DFT results

When a surface Ir atom (bonded to H and 9 Ir; 1.2 Å below the adsorbate-free surface's top heavy atom; one of 2 alike) beside intact adsorbed HfCp(NMe2)3 on Ir(111), with a quarter layer of O in fcc hollows (2×2) (coverage 0.98 per nm²) is calculated with RPBE ΔSCF on r2SCAN+rVV10 geometries (remark: its lab check passed, but had no case like this), the Ir 4f7/2 binding energy (referenced to the Fermi level, calibrated to one measured line) is 60.37 eV and the ΔEB(Ir 4f7/2) relative to the substrate line is -0.44 eV.